compound; method; remark; upper bound on log10(k_∞/cm³ molecule⁻¹ s⁻¹) at 100 °C; upper bound on log10(k_∞/cm³ molecule⁻¹ s⁻¹) at 200 °C; upper bound on log10(k_∞/cm³ molecule⁻¹ s⁻¹) at 300 °C; upper bound on log10(k_∞/cm³ molecule⁻¹ s⁻¹) at 400 °C
vapor-phase conversion of TaHBr4 and BH3 into TaH2Br3 and BH2Br by exchange of ligands; collision-limit rate theory on PBE0-D3(BJ)//ωB97X-D3(BJ); "not checked against measurements; no saddle was found, and the real rate may be far lower"; -15.7; -14.1; -13.1; -12.3
vapor-phase conversion of MoHCl3 and BH3 into MoH2Cl2 and BH2Cl by exchange of ligands; collision-limit rate theory on r2SCAN-D4//ωB97X-D3(BJ); "not checked against measurements; no saddle was found, and the real rate may be far lower"; -14.7; -13.3; -12.3; -11.6